Simulation summary

1. Zn2CrF6 (space group P21/c): r2SCAN+U shifted to the HSE06 gap refractive index in the long-wavelength limit 1.52, ε_inf 2.31, index of refraction n for 589 nm light 1.54, long-wavelength birefringence 0.032, 589 nm birefringence 0.035, energy at which direct absorption first reaches 1 per micrometre 2.95 eV